Simulation summary

PET-OMAD-S (machine-learned potential) run on Ru4AsP in P4mm, Sn substituting for As, 1 in 4 finished: substitutional energy = 1.05 eV
PET-OMAD-S (machine-learned potential) run on chalcopyrite AgInS2 in I-42d, (110) surface, 8.4 Å film finished: surface energy γ = 0.39 J/m²
DFT-PBE run on ordered Ga0.8Al0.2As in Cm finished: a-axis length = 13.51 Å, lattice parameter b = 4.077 Å, unit cell dimension c = 9.978 Å, density ρ = 4.726 g cm⁻³, mean nearest-neighbour (NN) spacing = 2.491 Å, β angle of the conventional unit cell = 119.5 °
PET-OMat-S (machine-learned potential) run on Bi3SbTe6 in Cm, substitutional As on the Te site (site 3 of 6), 1 out of 18 (remark: doubtful: it includes the strain energy of another functional's geometry) finished: substitutional energy = 0.84 eV